First-principles data

1. La3AlO in Pm-3m: r²SCAN calculated electronic band gap 0.00 eV
2. KN₃H in P1: HSE calculated electronic band gap 4.07 eV
3. MgGaAlO₄ in Imma: DD-RSH-CAM with spin-orbit coupling calculated electronic band gap 7.16 eV
4. CsAgAuTaTe₄ in Ama2: HSE calculated electronic band gap 1.86 eV
5. Be2SeS in P-4m2: DD-RSH-CAM with spin-orbit coupling calculated electronic band gap 3.85 eV
6. LiCd4AlAs4 in P-42m: r²SCAN calculated electronic band gap 0.00 eV
7. LuMgF₅ in P2₁/c: PBE0 calculated electronic band gap 10.02 eV
8. W₄FeB₄ in C2/m: GGA-PBEsol calculated electronic band gap 0.00 eV
9. KCu₆Se₂ in P4/mmm: r²SCAN calculated electronic band gap 0.00 eV
10. Ca₃Mg₆Si₅ in P6₃/m: r²SCAN calculated electronic band gap 0.37 eV
11. BONH₂ in P1: an optimally tuned hybrid calculated electronic band gap 7.19 eV
12. Co₃TiO₈ in P2₁/c: r²SCAN calculated electronic band gap 0.00 eV